First-principles data

rev-vdW-DF2 predicts that the reaction HI* → H* + I* on Rh(111) precovered with 1.9 (EtCp) per nm² (slab area 1.57 × 10⁻¹⁴ cm² per cell) (remark: this method missed its lab check on clean surfaces' barriers; the saddle is mainly another motion than the bond's breaking) has a transition-state energy relative to the adsorbed reactant of 0.08 eV and an Ea,rev (from separately adsorbed products) of 2.18 eV.
optB88-vdW//rev-vdW-DF2 gives the bond-scission step SiCl3N(C(CH3)(NCH3))(CH3)* -> SiCl2N(C(CH3)(NCH3))(CH3)* + Cl* on Ni/Si-terminated NiSi(010) in the b < a < c axis setting (remark: the same calculation in rev-vdW-DF2 missed its lab check; a lower, chelated state may have been missed; the saddle is mainly another motion than the bond's breaking) a transition-state energy relative to the adsorbed reactant of 0.58 eV.